a-InGaZnO (In:Ga:Zn = 1:3:2), O atom (bonded to 2 Ga and 1 Zn; 2.35 Å from the defect) at interstitial H (charge +1; as a hydroxyl; nearest metals Ga at 2.4 Å, Zn at 2.5 Å, Zn at 2.8 Å, Zn at 2.9 Å and Zn at 2.9 Å) / DFT (r2SCAN) (remark: not checked against measurements; a learned potential made the glass; without the cell's charged background, about 0.2 eV higher per unit of positive charge; with the core hole its sign may differ) / O 1s binding energy shift in the initial-state approximation, relative to the O mean in the pristine film -0.14 eV / initial-state ΔBE(O 1s) vs. the same atom without the defect 0.09 eV
P2O5-SiO2 glass with an atomic ratio Si:P of 8:1 (model composition Si$_{32}$P$_4$O$_{74}$), reaction Si-O + NH3 → Si-NH2 + H-O of one molecule with one Si-O bond, at one 1.61 Å bond picked as typical, with the attacked Si bonded to 4 O, and the leaving O to 2 Si at an angle of 156° to the bond / r2SCAN on r2SCAN+rVV10 geometries (remark: not checked against measurements; the glass is a bond-switching model) / encounter complex energy relative to the infinitely separated molecule and glass 0.05 eV
Ag at the (10$\bar{1}$2)[1$\bar{2}$10] symmetric tilt boundary in hexagonal close-packed Ru, 1.46 solute atoms per nm² / DFT (PBEsol) (remark: the same calculation in r2SCAN missed its lab check) / min. E$_{seg}$, E(most stable segregation site) − E(most stable site in bulk Ru) -0.59 eV
amorphous In-Ga-Zn oxide (In:Ga:Zn = 1:3:6), O atom (bonded to 2 In, 1 Ga and 1 Zn at 1.95 to 2.27 Å), defect-free, quenched sample 2 / DFT (r2SCAN) (remark: such values missed their lab check; a learned potential made the glass) / oxygen-17 quadrupolar coupling C_Q 2.33 MHz / electric field gradient asymmetry parameter 0.61
HfZrO$_4$ (#7), N$_\text{O}$-V$_\text{O}$, polar orthorhombic phase, Hf and Zr in alternate (001) planes, charge +3, at a 3-fold site of O, C1 symmetry, local vibrational mode: the only one, mainly a stretch of O-N / PBEsol at r2SCAN's lattice (remark: its lab check passed, but had no case like this; may lie within the host's longitudinal optical band) / harmonic vibrational wavenumber 841 cm^-1
(110)Si/SiO$_2$ structure, Si atom (bonded to 4 O at 1.57 to 1.81 Å; 0.0 Å from the defect's centre; 4.0 Å into the amorphous SiO2 from the interface) at a Si dangling bond (backed by three O) (charge +1; 4.0 Å into the amorphous SiO2 from the interface) in a stack / HSE06 ΔSCF (remark: atoms' shifts narrowly missed their lab check; one small model of the interface; atoms move off their sites; the frozen core made Si's shifts 12% too large in test molecules) / Si 2p CLS vs. the same atom with the defect absent 2.12 eV
the gas-phase ion-pair formation e⁻ + Me2O → OCH3⁺ (rearranged) + CH3⁻ + e⁻, parent molecule: dimethyl ether / r2SCAN-D4//ωB97X-D3(BJ) (remark: not checked against measurements) / E$_{th}$ (thermochemical, 0 K) 10.71 eV
a-InGaZnO (In:Ga:Zn = 1:4:1), Ga atom (neighbours O at 1.87, 1.88, 1.89, 1.99 and 2.12 Å; nearest metal Zn at 2.88 Å; 2.62 Å from the defect) at interstitial H (charge 0; as H on metal; nearest metals Zn at 2.0 Å, Ga at 2.1 Å, Ga at 2.6 Å, Ga at 2.9 Å and Ga at 3.2 Å) / DFT (r2SCAN) (remark: a learned potential made the glass; this method's Ga and In couplings were 30 to 70% too small in two measured radicals; the isotropic part lacks core polarization; this form is never the stable one in HSE06) / isotropic hyperfine parameter for ⁶⁹Ga -30.1 MHz / principal hyperfine parameter A$_{ii}$(⁶⁹Ga), smallest by absolute value -29.6 MHz / ⁶⁹Ga HFC tensor principal value of intermediate magnitude -29.8 MHz / largest-magnitude principal value of the ⁶⁹Ga hyperfine tensor -31.1 MHz
InGaZnO$_4$ (#10), Ga$_\text{Zn}$-N$_\text{O}$, Ga and Zn ordered in rows, charge +1, spin 1/2, on the O site with 2 Ga and 2 Zn at a mean 2.03 Å, about Cs symmetry, nucleus: Zn with 4 O at 1.93 to 2.02 Å, 2.55 Å from the atom with the most spin / hybrid DFT (HSE06) / ⁶⁷Zn quadrupolar coupling constant C$_Q$ 8.50 MHz / asymmetry parameter η 0.59 / net spin within the atom's Voronoi cell 0.014 electrons / s contribution to the site's PAW-sphere spin magnetisation -0.004 electrons / atomic p spin population ρ$_p$ (PAW sphere) -0.003 electrons / integrated d spin density inside the atomic PAW sphere 0.015 electrons
Si-N bond breaking by H2O (aqueous, Si3N4 cluster model Si(NH$_2$)$_2$F-NHSiH$_3$), 2 further explicit waters, in pure water, associative path / ωB97M-V/SMD//B3LYP-D4 (remark: this method missed its lab check; ωB97M-V's Si-N barriers are far below those from measured etch rates) / gas-phase electronic contribution to the activation free energy at 25 °C -2.9 kJ mol⁻¹ / solvation contribution to the Gibbs free energy of activation (implicit solvent, 25 °C) 13.2 kJ mol⁻¹ / zero-point energy contribution to the Gibbs free energy of activation at 25 °C 3.3 kJ mol⁻¹ / thermal enthalpy contribution to the Gibbs free energy of activation at 25 °C -10.2 kJ mol⁻¹ / −TΔ‡S (25 °C) 64.1 kJ mol⁻¹
free sheet of graphene, one impact of a neutral 25 eV Ar atom, incident along the normal, on a line that passes 1.10 Å from C at the top and 1.11 Å from C at the top, slab at 0 K, depths below the host's highest atom, negative above it / r2SCAN molecular dynamics (remark: one trajectory, not a mean) / nearest-neighbor distance d$_{NN}$ of the projectile at 1.2 fs 3.40 Å / nearest-neighbor distance d$_{NN}$ of the projectile at 7.1 fs 2.80 Å / nearest-neighbor distance d$_{NN}$ of the projectile at 13.2 fs 2.24 Å / nearest-neighbor distance d$_{NN}$ of the projectile at 20.2 fs 1.85 Å / nearest-neighbor distance d$_{NN}$ of the projectile at 22 fs 1.83 Å / nearest-neighbor distance d$_{NN}$ of the projectile at 48.9 fs 2.91 Å
c-BN, Cr$_\text{B}$, charge +1, 2 unpaired electrons, no free-carrier scattering, 1e20 defects/cm³ / HSE06 (partly with r2SCAN force constants) + T-matrix and Boltzmann transport (remark: the same calculation in r2SCAN missed its lab check on dopants that give free carriers; leaves out scattering by the defect's spin or reorientation; from a small supercell, whose images affect the defect strongly) / lattice thermal conductivity at 300 K with defect scattering from the mass difference only 417 W/m·K
monoclinic (P21/c) HfO2 with Al on 6.25% of the cation sites and compensating vacancies on 1.56% of the O sites, clamped to the polar phase's (111) plane at -2% biaxial strain, in its own lowest orientation, one quasi-random Hf30Al2O63 cell / DFT (r2SCAN) (remark: not checked against measurements; the monoclinic phase is strongly distorted) / shortest cell edge in the pseudocubic setting 5.016 Å / intermediate edge length of the pseudocubic cell 5.149 Å / long-axis lattice parameter of the pseudocubic cell 5.327 Å
vacuum-separated HfO$_2$ (001) slab containing 6 cation planes and constructed from the non-centrosymmetric orthorhombic structure (space group Pca2_1), polar axis c, 1×2 cell, with 2 × (OH⁻ added on the positive face and H⁺ added on the negative face), doped with 1 Ce for Hf per 52 Å² cell, dopants in the middle layers / r2SCAN on r2SCAN+rVV10 geometries (remark: not checked against measurements; includes a lasting rearrangement of the host; sensitive to the arrangement of H; its sign can depend on which middle layer the dopants took) / doping-induced change in the vacuum level difference (positive polar surface minus negative polar surface) 0.20 eV
gas-phase dissociative electron attachment e⁻ + nPrNH2 → CH3CH2CHNH2⁻ + H, parent molecule: propylamine / PBE0-D3(BJ)//ωB97X-D3(BJ) (remark: not checked against measurements) / E$_{th}$ (thermochemical, 0 K) 4.16 eV
corundum (Al$_2$O$_3$), O$_\text{i}$, net spin 1 μB at charge -1 and 0 μB at charge -2 / HISS + one-dimensional multiphonon theory with HSE06 coupling (remark: one charge is never the lowest (negative U); from an extrapolated curve; other routes probably dominate; depends on where the coupling is taken; such values missed their lab check badly, and real capture can be far faster) / hole capture cross section by direct multiphonon emission at 300 K for the defect in charge state -2 2.8e-15 cm²